## NiTaGe (Pnma), (001)-oriented surface, thickness t = 7.1 Å
DFT-PBEsol results
surface energy: 2.67 J/m²

## monoclinic GeO₂, (001)-oriented surface, thickness t = 9.6 Å
DFT (LDA) results
remark: doubtful: it includes the strain energy of another functional's geometry
surface energy: 1.65 J/m²